{"compound": "reaction HCOOH* → HCO* + OH* on Ru(0001) precovered with 1.3 (EtCp) per nm²", "system": "1.59 nm² surface supercell", "method": "RPBE//rev-vdW-DF2", "activation energy (Ea) relative to the adsorbed reactant state [eV]": 0.48}
{"compound": "dissociation of adsorbed MoHO2I into adsorbed MoO2I and H on Mo(110)", "method": "RPBE//rev-vdW-DF2", "activation energy (Ea) relative to the adsorbed reactant state [eV]": 0.35}
{"compound": "CHCH2CCCH(ads) → CH2CCCH(ads) + CH(ads) on Rh(211)", "method": "r²SCAN+rVV10//rev-vdW-DF2", "remark": "the same calculation in rev-vdW-DF2 missed its lab check; the slab's lower magnetic state isn't used", "activation energy (Ea) relative to the adsorbed reactant state [eV]": 0.70}
{"compound": "reaction Ir(acac)3* → Ir(CH3C(O)CC(CH3)O)(acac)2* + H* on Ir(111) precovered with 1.9 acac per nm²", "system": "1.61 nm² cell, acac: acetylacetonate", "method": "rev-vdW-DF2", "remark": "this method missed its lab check on clean surfaces' barriers; the barrier may be too high, as the path starts above the reactants' lowest state", "activation energy (Ea) relative to the adsorbed reactant state [eV]": 0.90}
{"compound": "the reaction CH3N(CH3)CH2CHCH2* → N(CH3)2* + CH2CHCH2* on Al-terminated θ-CuAl2(001)", "method": "optB88-vdW//rev-vdW-DF2", "remark": "the same calculation in rev-vdW-DF2 missed its lab check", "activation energy (Ea) relative to the adsorbed reactant state [eV]": 0.85, "ETS relative to the gas-phase reactant [eV]": -1.18}